tantalum tungsten rhenium phosphide TaW2ReP4 (C2) / SevenNet-0 (machine-learned potential) / formation enthalpy -0.50 eV atom⁻¹
KHI2 (C2/c) / rVV10 (remark: without LO-TO splitting) / top zone-centre optical mode 808 cm⁻¹
Li2GeSiS4 (Fmm2) / DFT-PBEsol (remark: doubtful) / me* 0.66 m0
ordered BeCd0.25Zn0.75S2 (P3m1) / DFT-r2SCAN / density ρ 3.546 g cm⁻³ / nearest-neighbor distance averaged over all atoms 2.187 angstrom / length of lattice vector a 3.648 angstrom / cell parameter along the c axis 24.43 angstrom / mean S-site bond distance (CN = 4) 2.259 angstrom